Calculated properties

r²SCAN with a full core hole gives an O atom (neighbours Zn at 1.98 Å (which has 4 O), Zn at 2.00 Å (4 O), Zn at 2.16 Å (4 O), In at 2.20 Å (5 O); 1.61 Å from the defect) at an O vacancy (charge +2; the missing O was bonded to 1 In and 3 Zn; nearest metals Zn at 1.8 Å, Zn at 2.0 Å, In at 2.7 Å, Zn at 2.7 Å and In at 3.3 Å) in amorphous indium zinc oxide with an atomic In:Zn ratio of 2:1 (1 eV broadening, energies calibrated against the measured ZnO peak) (remark: such values missed their lab check; a learned potential made the glass) an onset of the O K-edge absorption (where the cross-section reaches 0.25 Mb) of 531.82 eV, a centroid of the O K-edge absorption (over 528 to 548 eV) of 538.09 eV, a peak energy of the O K-edge absorption (1st of 2 peaks) of 534.1 eV and a peak energy of the O K-edge absorption (2nd of 2 peaks) of 537.2 eV.
r²SCAN+rVV10 on rescaled rev-vdW-DF2 geometries predicts that O diffusion into the Pd(111) surface (O coverage 10.1 nm⁻² (6 per cell), least strongly bound atom, lowest-energy subsurface site at depth ≤ 2.15 Å → lowest-energy site at depth 2.15–4.3 Å, others stay on the surface) (remark: not checked against measurements; a host atom moved far off its site; metastable, as a structure with a displaced host atom lies lower; the saddle leads to a state with another adatom moved; not the effective barrier, as the route passes a lower minimum that would trap the atom) has an energy of the saddle point relative to the starting site (without zero-point energy) of 1.45 eV.
RPBE//rev-vdW-DF2 gives the reaction Ni(PF3)4* → Ni(PF3)3* + PF3* on Ni/Si-terminated NiSi(111) precovered with 1.9 PF3 per nm² (1.54 nm² cell) (remark: the reactant is unbound in this method, so this means little) an activation barrier from the adsorbed reactant of 2.04 eV.
TASK on r²SCAN geometries predicts that α-Ga₂O₃ (R-3c) with Ce/(Ce+Ga) = 3.12% (1.3×10²¹ cm⁻³) (periodic dopants in the neutral charge state, lattice vectors of the r2SCAN-relaxed undoped host, spin-orbit effects omitted) (remark: the same calculation in HSE06 missed its lab check; dopant states pin the Fermi level, so the carrier count is an estimate) has an optical effective mass (undoped host with as many electrons in rigid bands) of 0.326 m_e and a unscreened plasma energy (undoped host with as many electrons in rigid bands) of 0.812 eV.
rev-vdW-DF2 gives Mo(NH₂)(PF₃)₄* decomposition to Mo(NH)(PF₃)₄* + H* over Mo/N-terminated β-Mo₂N(001) (remark: this method puts whole depositions too far uphill; a bond is so stretched that an adsorbate may be little more than its pieces) a reaction energy (each species adsorbed separately) of -0.08 eV.
HSE06 gives a vacancy on the O sublattice paired with a vacancy on the O sublattice in α-aluminum oxide (space group R-3c, rhombohedral) (spin-polarized, total moment 0 μB at charge state 0 and 1 μB at charge state -1) (remark: such values missed their lab check) an emission width at 0 K (hole capture at charge -1) of 0.64 eV.
LC-ωPBE-D3(BJ)/SMD//B3LYP-D4 gives the aqueous cleavage of the Si-O bond of Si(OH)2-O in the ring Si(OH)2O(SiH2O)4 (a cluster model of SiO2) by two HF (1 M pre-complexed etchant, +3 explicit H2O, associative route) (remark: this method missed its lab check; the change with temperature is unreliable) a log10 of the Eyring rate per bond in s⁻¹ (80 °C, 1 mol/L of preassociated etchant) of 3.3.
ωB97M-V//r²SCAN+rVV10 predicts that the reaction PH3(g) + Cl* → PH2* + HCl(g) (exchange with a surface group; the two bonds swap partners) at a surface Sn atom next to Ge on Cl-covered Ge(001)-2×1 (2.56 nm² cell) (remark: not checked against measurements) has an adsorption energy before reaction (negative if bound) of -0.22 eV, a reaction energy (from the separated reactants to the separated products) of 0.13 eV, a reaction energy (from the separated reactants to the adsorbed products, before desorption) of 0.01 eV and a desorption energy of the gaseous product of 0.13 eV.
r²SCAN+rVV10 predicts that W(CO)6 adsorbed on Si(100)-(2×1), with one F on each dimer atom (coverage 0.85 per nm², intact) (remark: not checked against measurements) has an adsorption energy (negative if bound) of -0.64 eV.
PBEsol predicts that wurtzite GaN with Sr on 25% of the cation sites and Ti on 25% of the cation sites (stress-free, one quasi-random Ga24Sr12Ti12N48 cell) (remark: not checked against measurements) has a lattice constant a of 3.409 Å and a lattice constant c of 5.343 Å.
HSE06 predicts that In on Hf's site next to interstitial Cu in monoclinic HfO2 (space group P21/c) (charge +1, spin 1/2, about C1 symmetry, nucleus: O with 1 Cu at 1.91 Å, 2 Hf at 2.09 to 2.18 Å and 1 In at 2.24 Å, 1.91 Å from the atom with the most spin) has a net p spin on the atom (in its PAW sphere) of 0.071 electrons.
HSE06 predicts that Sc on Al's site next to a vacancy of Al in wurtzite AlN (space group P63mc) (charge -2, spin 1/2, about C1 symmetry, nucleus: Al with 4 N at 1.88 to 1.90 Å, 4.6 Å from the atom with the most spin) has a quadrupole coupling eQVzz/h of ²⁷Al of 2.16 MHz, a field-gradient asymmetry η of 0.20, a net spin on the atom (in its Voronoi cell) of 0.004 electrons, a net s spin on the atom (in its PAW sphere) of 0.001 electrons, a net p spin on the atom (in its PAW sphere) of 0.002 electrons and a net d spin on the atom (in its PAW sphere) of 0.001 electrons.